Calculated properties

Task: estimate the DFT-r2SCAN result for cubic CsSnBr3.
Answer: formation energy -1.46 eV per atom

Task: estimate the DFT-PBEsol result for ScGaInN3 in Pm.
Answer: formation energy -0.64 eV per atom

Task: estimate the rev-vdW-DF2 result for ScGe2SbSe5 in P3m1.
Answer: formation energy -0.67 eV per atom

Task: estimate the DFT-PBEsol result for tetragonal scheelite BiVO4.
Answer: formation energy -2.05 eV per atom

In the lab, SnSe (Pnma) shows a formation enthalpy of -88.7 kJ/mol (298.15 K).
Q: What does DFT (LDA) give for alpha-SnSe in Pnma (remark: doubtful: it includes the strain energy of another functional's geometry)?
A: The formation energy is -0.38 eV per atom.

Task: estimate the MACE-MPA-0 (machine-learned potential) result for Ta3Ge2Si4 in C2.
Answer: formation energy -0.38 eV per atom

Task: estimate the DFT-r2SCAN result for YTh3N4 in Pm-3m.
Answer: formation energy -1.78 eV per atom

Task: estimate the SevenNet-l3i5 (machine-learned potential) result for InGaAl3As5 in Cm.
Answer: formation energy -0.41 eV per atom

Q: What does DFT-PBEsol give for Sr4Au4AsPBi2 in Imm2?
A: The formation energy is -0.78 eV per atom.

Q: What does PET-OMat-S (machine-learned potential) give for Ga3As2Sb in Imm2?
A: The formation energy is -0.25 eV per atom.

Q: What does DFT-PBE give for a sheet of SnGeTeSe3?
A: The formation energy is -0.16 eV per atom.

Task: estimate the DFT-PBEsol result for SnGe4C in Cm.
Answer: formation energy 0.44 eV per atom

Task: estimate the DFT (LDA) result for NbWS4 in Cm (remark: doubtful: it includes the strain energy of another functional's geometry).
Answer: formation energy -1.10 eV per atom

Task: estimate the DFT-PBE result for Ga2ScAl3B2N8 in Cm.
Answer: formation energy -0.94 eV per atom

Q: What does SevenNet-l3i5 (machine-learned potential) give for MgZnCd4O6 in Cm?
A: The formation energy is -1.35 eV per atom.

Q: What does PET-OMAD-S (machine-learned potential) give for chalcopyrite-type CuPN2?
A: The formation energy is -0.29 eV per atom.